Crystal & Symmetry & System & Theory & Remark & Result \\
\hline
gas-phase reaction PBr2 → PBr + Br & - & - & CCSD(T)//PBE0-D3(BJ) & - & bond dissociation enthalpy at 298 K 251.9 kJ/mol \\
SiH3SiHSiH3 adsorbed on Si-terminated IrSi(011) (axes b < a < c) & - & - & rev-vdW-DF2 & this method missed its lab check; an adsorbate has partly split; some starts fell apart, so it may be short-lived & formation energy (against SiH4(g) and H2(g)) -2.16 eV \\
MgO (magnesia) & - & Hf$_\text{Mg}$ center, most stable configuration of each charge state & r2SCAN & not checked against measurements & relaxation volume (charge 0) 10.1 Å³ \\
monoclinic zirconium oxide & P2$_{1}$/c, No. 14 & Cr$_\text{Zr}$ center, net magnetization 0 μB (q = +2), 1 μB (q = +1) & DD-r2SCAN & the same atoms are lower as another defect; the spin is unsure; a lower electronic state was found; such values missed their lab check & relaxation energy (charge +2, from the geometry of charge +1) 1.19 eV; Huang Rhys factor (charge +2, from the geometry of charge +1) 27; effective phonon energy (charge +2, along the +2/+1 configuration coordinate) 39 meV; relaxation energy (charge +1, from the geometry of charge +2) 1.26 eV; Huang Rhys factor (charge +1, from the geometry of charge +2) 37; effective phonon energy (charge +1, along the +2/+1 configuration coordinate) 29 meV \\
low-density a-InGaZnO$_{4}$ model with ρ = 4.75 g·cm⁻³ & - & 96 O atoms, melt-quench model no. 1, without defects & r2SCAN with semicore states & such values missed their lab check; a learned potential made the glass & mean size of the quadrupole coupling C_Q of ¹⁷O (over all) 4.26 MHz; mean size of the quadrupole coupling C_Q of ¹⁷O (over the 71 bonded to 3 metals) 4.76 MHz; mean size of the quadrupole coupling C_Q of ¹⁷O (over the 25 bonded to 4 metals) 2.84 MHz \\
a-In–Ga–Zn–O with cation ratio In:Ga:Zn = 2:1:1 & - & O atom (bonded to 3 In and 1 Ga; to 2 In and 1 Ga without the defect; 2.69 Å from the defect) at an O vacancy holding two H (charge 0; as two H on metals; the missing O was bonded to 4 In; nearest metals In at 1.9 Å, In at 2.4 Å, In at 2.6 Å, In at 3.5 Å and In at 3.6 Å) & r2SCAN & such values missed their lab check; a learned potential made the glass; includes a lasting rearrangement of the glass; the sign means little, as η is near 1 & quadrupole coupling C_Q of ¹⁷O 1.79 MHz; field-gradient asymmetry η 0.99 \\
amorphous In-Ga-Zn oxide (In:Ga:Zn = 4:2:3) & - & O atom (bonded to 2 In and 1 Ga at 1.87 to 2.07 Å), defect-free, quenched sample 6 & HSE06 on r2SCAN geometries & such values missed their lab check; a learned potential made the glass & quadrupole coupling C_Q of ¹⁷O 6.17 MHz \\
F/Si(100)-(2×1) (two F per dimer, one on each atom) & - & recoil ejection of F from the surface, kick 25° from the outward normal at a random open azimuth to the F atom, which has 1 F-Si bond to the surface and is outermost, 1.18 nm² cell at 0 K & PBEsol on r2SCAN geometries & the same calculation in r2SCAN missed its lab check on differences between elements' cohesive energies & frozen-atom removal energy (to take neutral F far away with every atom frozen) 6.09 eV \\
interstitial Ga in a-SiCN:H with 39 at.% H & - & most stable site in each amorphous cell, cell-averaged & r2SCAN & not checked against measurements; the glass is a bond-switching model; charge or spin leaves the guest in some cells; inside a band & transition level above valence band (+3/+2) -0.41 eV; transition level above valence band (+2/+1) -0.41 eV \\
gaseous Mo(allyl)(CO) & - & name: (allyl)(carbonyl)molybdenum & ωB97X-D3(BJ) & a ground state's spin is unsure & Hirshfeld charge on the Mo atom 0.53 e; Hirshfeld charge on the allyl ligand -0.24 e; Hirshfeld charge on the carbonyl ligand -0.29 e; Hirshfeld spin population on the Mo atom 0.92; Hirshfeld spin population on the allyl ligand 0.12; Hirshfeld spin population on the carbonyl ligand -0.03 \\
polar orthorhombic (Pca21) ZrO2 with Bi on 18.8% of the cation sites and compensating vacancies on 4.69% of the O sites & - & stress-free, one quasi-random Zr26Bi6O61 cell & r2SCAN & not checked against measurements; a more distorted form of the stress-free polar phase is lower & lattice constant a 5.385 Å; lattice constant b 5.151 Å; lattice constant c 5.177 Å \\
nitrogen substituting for oxygen in amorphous gallium zinc oxide with Ga:Zn = 1:5 & - & on a host O site, original nearest neighbours Ga (1.82 Å), Ga (1.84 Å) and Zn (1.98 Å) & r2SCAN & a learned potential made the glass; not checked against measurements, and a related check on crystals missed; a single hole may be bound too weakly; one site in one model; the holes would rather be in the valence band & transition level below conduction band (+1/0) 2.17 eV; transition level above valence band (+1/0) -0.84 eV \\
adsorbate-free α-Al$_{2}$O$_{3}$(0001) & - & etch step CH3F(g) → CH3 (on 1 O) + F (on 1 Al) (CH3F breaking its C-F bond), surface area of 1.37 nm² per cell & transition-state theory on RPBE//r2SCAN+rVV10 & not checked against measurements & log10 of the rate of crossing the barrier in s⁻¹ (from the gas at 1 Torr, per free site, 250 °C) -5.5; log10 of the rate of crossing the barrier in s⁻¹ (from the gas at 1 Torr, per free site, 600 °C) -2.3; log10 of the rate constant of crossing the barrier in s⁻¹ (from the adsorbed state, 25 °C) -6.6; log10 of the rate constant of crossing the barrier in s⁻¹ (from the adsorbed state, 250 °C) 1.7; log10 of the rate constant of crossing the barrier in s⁻¹ (from the adsorbed state, 600 °C) 6.2 \\
a-Si$_{3}$N$_{4}$ surface at coverages of 4.3 nm⁻² for F and 4.3 nm⁻² for NH & - & reaction BuSH → SBu* + H* (by S-H scission, opening one of the surface's Si-N bonds; BuSH = butanethiol), lateral cell area 1.16 nm², under 10 Pa of gas & transition-state theory on optB88-vdW//r2SCAN+rVV10 & r2SCAN+rVV10 missed its lab check on sticking probabilities; its edge-sharing tetrahedra may be unusually reactive; one patch of a glass that a learned potential made; the slab has a lower form & Arrhenius activation energy of the reaction from the adsorbed state (250 °C) 0.92 eV; log10 of the rate constant of the reaction from the adsorbed state in s⁻¹ (250 °C) 3.0; log10 of the reverse rate constant in s⁻¹ (250 °C) 5.0; log10 of the forward rate per site in s⁻¹, ignoring the reverse reaction (250 °C) -2.4 \\
bare W(110) & - & reaction Mo(NMe2)4 → Mo(NMe2)3* + NMe2* (Mo(NMe2)4 = tetrakis(dimethylamido)molybdenum) at a full inhibitor layer of acetic acid (bound by AcOH → C2H3O2* + ½ H2; 7.4 per nm²), less one molecule per cell,, 1.48 nm² cell, gas at 10 Pa & transition-state theory on rev-vdW-DF2//r2SCAN+rVV10 & not checked against measurements; from a constrained structure, not a true saddle; the final products' energy is unknown; the inhibitors move aside, over an unknown barrier; with estimated vibrations & log10 of the net rate per site in s⁻¹, ignoring competing reactions (150 °C) -54.5; log10 of the net rate per site in s⁻¹, ignoring competing reactions (250 °C) -45.2; log10 of the net rate per site in s⁻¹, ignoring competing reactions (350 °C) -38.9 \\
Si$_{2}$N$_{2}$O (disilicon dinitride oxide) & Cmc2$_{1}$, No. 36 & H$_\text{i}$ center, charge -1, C1 symmetry, local vibrational mode: the highest of 2, mainly a stretch of Si-H & r2SCAN & the neighbours' giving way would lower it by roughly 2% & anharmonic fundamental wavenumber (along this mode alone) 1939 cm-1; anharmonic first-overtone wavenumber 3833 cm-1; anharmonic fundamental wavenumber (with D in place of H) 1401 cm-1; anharmonic H/D wavenumber ratio 1.384; anharmonic change of the wavenumber (from the harmonic one) -2.5 % \\
antipolar Pbca phase of HfO$_{2}$ & - & epitaxial constraint: polar phase (101), biaxial strain -3%, orientation chosen by lowest energy for this phase & r2SCAN+rVV10 & - & effective coordination number of Hf 6.8; mean bond length of Hf 2.113 Å; effective coordination number of O 3.4; mean bond length of O 2.111 Å \\
Mo(NH$_{2}$)F$_{2}$ on Mo/N-terminated β-Mo$_{2}$N(001) & - & - & optB88-vdW//rev-vdW-DF2 & the same calculation in rev-vdW-DF2 missed its lab check & formation energy (against Mo(s), HF(g), NH3(g) and H2(g)) -3.41 eV \\
layered hexagonal (held flat) Al0.75Sc0.25N with compensating vacancies on 4.17% of the cation sites and compensating vacancies on 4.17% of the N sites & - & stress-free, one quasi-random Al34Sc12N46 cell & PBEsol & - & lattice constant a 3.400 Å; lattice constant c 4.266 Å \\
the reaction CCHCCO* → CCHC* + CO* on Ru(10-11) & - & - & harmonic transition-state theory on optB88-vdW//rev-vdW-DF2 & the same calculation in rev-vdW-DF2 missed its lab check on barriers & log10 of the forward rate constant in s⁻¹ (200 °C) 9.4; log10 of the forward rate constant in s⁻¹ (300 °C) 10.0; log10 of the forward rate constant in s⁻¹ (400 °C) 10.5; log10 of the backward rate constant in s⁻¹ (300 °C, per site at unit coverages) 3.5 \\
4H-carborundum & - & Si$_\text{i}$ center, total magnetic moment 0 μB for q = +4 and 1 μB for q = +3, metastable configuration at q = +3 & HSE06 & one charge is never the lowest (negative U); an unsure charge correction; from an extrapolated curve; such barriers missed their lab check, and real ones can be far lower & classical capture barrier from the configuration-coordinate curves (electron capture at charge +4) 1.44 eV; Marcus capture barrier (electron capture at charge +4) 1.13 eV; Marcus capture barrier (hole capture at charge +3) 2.29 eV \\
Co_5/RuO$_{2}$(110) (clean surface) & - & lowest-energy structure found, unreacted with the surface & r2SCAN+rVV10 & this method missed its lab check; the slab's magnetism may be an artefact & binding energy per atom against isolated adatoms (positive if bound) 0.49 eV; energy to detach one atom as an isolated adatom 0.68 eV; binding energy per atom against free atoms (positive if bound) 4.15 eV \\
aqueous half-reaction [Sn(OH)3(H2O)3]⁺ + 2 H⁺ + 2 e⁻ ⇌ [Sn(OH)(H2O)3]⁺ + 2 H2O & - & - & r2SCAN-D4/SMD//B3LYP-D4 with 12 explicit outer waters & the method's mean absolute error on like measurements is 0.30 V; a structure keeps a stray imaginary mode & standard reduction potential vs SHE 0.04 V \\
gaseous LaI3 & - & name: lanthanum triiodide & binary-encounter-Bethe (BEB) theory on Hartree-Fock orbitals with an ωB97M-V threshold & not checked against measurements; Hartree-Fock's electronic state may differ from DFT's & peak total electron-impact ionization cross section 20.6 Å²; electron energy at the peak of the ionization cross section 54 eV \\
wurtzite GaN co-doped with Li (4.17% of cation sites) and Zr (8.33% of cation sites) & - & σ = 0, monodomain, single SQS configuration, Ga$_{42}$Zr$_{4}$Li$_{2}$N$_{48}$ & HSE06 & not checked against measurements & piezoelectric constant e33 1.06 C/m²; piezoelectric constant e31 -0.44 C/m²; piezoelectric constant e15 -0.28 C/m²; piezoelectric constant e31,f of a clamped film -0.77 C/m² \\
amorphous In-Ga-Zn oxide (In:Ga:Zn = 1:2:1) & - & O atom (neighbours Ga at 1.89 Å (which has 3 O), Ga at 1.90 Å (5 O), Ga at 2.09 Å (5 O), Zn at 2.23 Å (5 O); 3.09 Å from the defect) at an O vacancy (charge +1; the missing O was bonded to 2 Ga and 1 Zn; nearest metals Ga at 1.7 Å, Zn at 2.0 Å, Ga at 2.6 Å, Zn at 3.4 Å and Ga at 3.5 Å) & HSE06 on r2SCAN geometries & a learned potential made the glass; this form is never the stable one in HSE06 & net s spin on the atom (in its PAW sphere) 0.008 electrons; net p spin on the atom (in its PAW sphere) 0.045 electrons \\
gaseous Si(vinyl)Cl3⁺ & - & doublet, cation of: trichloro(vinyl)silane & ωB97X-D3(BJ) & - & Hirshfeld charge on the Si atom 0.41 e; Hirshfeld charge on the vinyl ligand 0.53 e; least positive Hirshfeld charge on one Cl atom 0.01 e; most positive Hirshfeld charge on one Cl atom 0.04 e; Hirshfeld spin population on the Si atom 0.04; Hirshfeld spin population on the vinyl ligand 0.82 \\
CH$_{3}$CCHC(ads) on CoSi$_{2}$(110) with Co/Si termination & - & - & RPBE//rev-vdW-DF2 & the same calculation in rev-vdW-DF2 missed its lab check & formation energy (against CH4(g) and H2(g)) 5.49 eV \\
reaction GeH$_{3}$(CF$_{3}$)(g) + e⁻ → GeH$_{3}$(g) + CF$_{3}$⁻(g) & - & - & r2SCAN-D4//ωB97X-D3(BJ) & not checked against measurements & thermochemical threshold energy at 0 K 1.52 eV \\
Al(N(CH$_{3}$)$_{3}$)* dissociating to Al* + N(CH$_{3}$)$_{3}$* on CoAl(110) terminated by both Al and Co & - & - & harmonic transition-state theory on r2SCAN+rVV10//rev-vdW-DF2 & the same calculation in rev-vdW-DF2 missed its lab check on barriers; the slab's lower magnetic state isn't used & log10 of the forward rate constant in s⁻¹ (200 °C) 0.0; log10 of the forward rate constant in s⁻¹ (300 °C) 2.4; log10 of the forward rate constant in s⁻¹ (400 °C) 4.0; log10 of the backward rate constant in s⁻¹ (300 °C, per site at unit coverages) 9.3 \\
amorphous In-Ga-Zn oxide (In:Ga:Zn = 2:2:1) & - & O atom (neighbours In at 2.09 Å (which has 5 O), In at 2.10 Å (6 O), In at 2.10 Å (3 O); 3.03 Å from the defect) at interstitial H (charge -1; as H on metal; nearest metals In at 1.7 Å, In at 3.1 Å, In at 3.2 Å, Ga at 3.4 Å and Ga at 3.5 Å) & r2SCAN ΔSCF & not checked against measurements; a learned potential made the glass; usually not the lowest form at this charge; includes a lasting rearrangement of the glass; without the cell's charged background, about 0.2 eV higher per unit of positive charge & core-level O 1s binding-energy shift (relative to its element's mean in the defect-free film) -1.00 eV \\
wurtzite GaN with 8.33% B on the cation sublattice & - & σ = 0, monodomain, single SQS configuration, Ga$_{44}$B$_{4}$N$_{48}$ & LDA & the same calculation in r2SCAN+rVV10 missed its lab check & piezoelectric constant d33 2.2 pm/V; piezoelectric constant d31 -1.3 pm/V; piezoelectric constant d15 -2.8 pm/V; piezoelectric constant d33,f of a clamped film (along c) 1.61 pm/V \\